Computed values

clean W(110), reaction Hf(NMe2)4 → C8H23HfN4* + H* (by C-H scission; Hf(NMe2)4 = tetrakis(dimethylamido)hafnium) at a full inhibitor layer of ethanethiol (bound by EtSH → C2H5S* + ½ H2; 6.1 per nm²), 1.48 nm² cell
functional: r2SCAN+rVV10
remark: not checked against measurements; the inhibitors move aside, over an unknown barrier
transition-state energy referenced to the reactants at infinite separation: 1.75 eV
ΔE‡ (from the adsorbed state): 2.29 eV
transition-state energy difference between the inhibited and uninhibited surfaces (inhibited − uninhibited, each at its best site): 5.37 eV

amorphous SiO2 surface bearing 4.1 OH groups per nm², reaction [C2H3O2]* + Ru(PhEt)(Et-chd) → [C2H3O2]Ru(PhEt)* + Et-chd (Ru(PhEt)(Et-chd) = (1-ethyl-1,4-cyclohexadiene)(ethylbenzene)ruthenium) at a full inhibitor layer of acetic acid (bound by AcOH + OH* → C2H3O2* + H2O; 3.4 per nm²), less one molecule per cell,, 1.45 nm² cell
functional: r2SCAN+rVV10
remark: not checked against measurements; from a constrained structure, not a true saddle; one patch of a glass that a learned potential made; the products lie above the transition state; the slab has a lower form
transition-state energy referenced to the reactants at infinite separation: 1.62 eV

amorphous Ga2O3, reaction Ga-O + H2O → Ga-OH + H-O of one molecule with one Ga-O bond, mean over 3 typical bonds
functional: rev-vdW-DF2 on r2SCAN+rVV10 geometries
remark: barely checked against measurements; a learned potential made the glass; probably about 0.2 eV too low, to judge by coupled cluster on molecules; the search is unsure in glasses with a metal; many such bonds gave no path; at some sites the attacked bond doesn't fully break
reaction barrier measured from the free molecule and the empty glass: 1.54 eV

clean Mo(110), reaction MoO2Cl2 → MoO2Cl* + Cl* at a full inhibitor layer of butanal (bound by butanal → C4H7O* + ½ H2; 5.9 per nm²), less one molecule per cell,, 1.54 nm² cell
functional: rev-vdW-DF2//r2SCAN+rVV10
remark: not checked against measurements; the top may be a constrained point on the way into the layer
transition-state energy referenced to the reactants at infinite separation: -0.45 eV